VAl4 (space group I4/m) / HSE06 / lowest optical phonon frequency at Γ (imaginary shown as negative) 226.4 cm⁻¹
Co7In (space group Fm-3m) / MACE-MPA-0 (machine-learned potential) / lowest optical phonon frequency at Γ (imaginary shown as negative) 24.85 cm⁻¹
Zr3Pt4P4 (space group I-42m) / PBEsol / lowest optical phonon frequency at Γ (imaginary shown as negative) 55.54 cm⁻¹
Pt3Ir2Al (space group Cmmm) / r2SCAN / lowest optical phonon frequency at Γ (imaginary shown as negative) 31.41 cm⁻¹
Zr4Ta4SiGe3 (space group Pm) / PBEsol / lowest optical phonon frequency at Γ (imaginary shown as negative) 97.14 cm⁻¹
CuRu4Ni3 (space group P2/m) / HSE06 / lowest optical phonon frequency at Γ (imaginary shown as negative) 57.18 cm⁻¹
LuInCr2O8 (space group P-3m1) / SevenNet-l3i5 (machine-learned potential) / lowest optical phonon frequency at Γ (imaginary shown as negative) -50.03 cm⁻¹
zinc orthogermanate (Zn2GeO4) (space group R-3) / r2SCAN / lowest optical phonon frequency at Γ (imaginary shown as negative) 65.11 cm⁻¹
La5Ag4Si (space group P4/mmm) / PET-OMAD-S (machine-learned potential) / lowest optical phonon frequency at Γ (imaginary shown as negative) 28.49 cm⁻¹
BiAlCl6 (space group R-3) / SevenNet-0 (machine-learned potential) / lowest optical phonon frequency at Γ (imaginary shown as negative) 51.42 cm⁻¹
AgGa2S3Cl (space group Cm) / PET-MAD-S 1.6 (machine-learned potential) / lowest optical phonon frequency at Γ (imaginary shown as negative) 37.11 cm⁻¹
ScPb2VO6 (space group P4/mmm) / PET-OMat-S (machine-learned potential) / lowest optical phonon frequency at Γ (imaginary shown as negative) -411.5 cm⁻¹
Fe2CoNi8 (space group C2/m) / SevenNet-l3i5 (machine-learned potential) / lowest optical phonon frequency at Γ (imaginary shown as negative) 132.2 cm⁻¹
copper silicofluoride (CuSiF6) (space group R-3) / PET-OMat-S (machine-learned potential) / lowest optical phonon frequency at Γ (imaginary shown as negative) -76.48 cm⁻¹
C34H26 (space group P-1) / r2SCAN+D3(BJ) (remark: doubtful: the cell isn't fully relaxed) / lowest optical phonon frequency at Γ (imaginary shown as negative) 56.90 cm⁻¹
AgCd (space group Pm-3m), +0.75% biaxial strain in the (001) plane / PET-OMat-S (machine-learned potential) / lowest optical phonon frequency at Γ (imaginary shown as negative) 119.1 cm⁻¹
TiNi7 (space group P-6m2) / PET-OMat-S (machine-learned potential) / lowest optical phonon frequency at Γ (imaginary shown as negative) 129.8 cm⁻¹
Sn4SO7 (space group R3) / MACE-MPA-0 (machine-learned potential) / lowest optical phonon frequency at Γ (imaginary shown as negative) 77.64 cm⁻¹
ordered In0.5Ga0.5Sb0.75As0.25 (space group R3m) / PET-OMAD-S (machine-learned potential) / lowest optical phonon frequency at Γ (imaginary shown as negative) 29.35 cm⁻¹
VPt2Ge (space group I4/mmm) / PET-OMat-S (machine-learned potential) (remark: not the ground state) / lowest optical phonon frequency at Γ (imaginary shown as negative) 76.34 cm⁻¹
C15 ZrCr2 (space group Fd-3m) / r2SCAN / lowest optical phonon frequency at Γ (imaginary shown as negative) 186.4 cm⁻¹
RuInF6 (space group R-3m) / PBEsol (remark: not the ground state) / lowest optical phonon frequency at Γ (imaginary shown as negative) -31.81 cm⁻¹
TiAu3 (space group Pm-3m) / HISS / lowest optical phonon frequency at Γ (imaginary shown as negative) 77.42 cm⁻¹
carbon dioxide phase III, at a pressure of 2 GPa / rev-vdW-DF2 / lowest optical phonon frequency at Γ (imaginary shown as negative) 82.43 cm⁻¹
TiMoIr2Co4 (space group Cmmm) / SevenNet-l3i5 (machine-learned potential) / lowest optical phonon frequency at Γ (imaginary shown as negative) 21.05 cm⁻¹
CeSn (space group I41/amd) / MACE-MPA-0 (machine-learned potential) / lowest optical phonon frequency at Γ (imaginary shown as negative) 38.55 cm⁻¹
WV2SnS8 (space group P2/m) / rVV10 / lowest optical phonon frequency at Γ (imaginary shown as negative) -126.1 cm⁻¹
PuAl2 (space group Fd-3m) / LDA (remark: not the ground state) / lowest optical phonon frequency at Γ (imaginary shown as negative) 53.81 cm⁻¹
Sr2Ag2PSb (space group P-6m2) / PBEsol / lowest optical phonon frequency at Γ (imaginary shown as negative) 34.77 cm⁻¹
ordered ZnS0.8Te0.2 (space group I-4) / Stillinger-Weber (force field) / lowest optical phonon frequency at Γ (imaginary shown as negative) 112.9 cm⁻¹
Al7PAs2Sb4 (space group R3m) / PET-OMAD-S (machine-learned potential) / lowest optical phonon frequency at Γ (imaginary shown as negative) 31.60 cm⁻¹
Mg3MoN3 (space group Cmcm) / PET-OMAD-S (machine-learned potential) / lowest optical phonon frequency at Γ (imaginary shown as negative) 140.7 cm⁻¹